DFT results

| Compound | Symmetry | Case | Theory | Result | lab value |
|---|---|---|---|---|---|
| Cs2NaCrF6 | Fm-3m | - | DFT-r2SCAN | a-axis length 8.681 angstrom | a = 8.706 Å (cubic elpasolite, high-pressure form) |
| TaFe(110) | Pm-3m | 4.3 Å film | DFT-PBEsol | mean nearest-neighbour (NN) spacing 2.421 angstrom; distance between the top and bottom atomic planes of the slab 2.125 angstrom; shortest interatomic distance d_min 2.421 angstrom | - |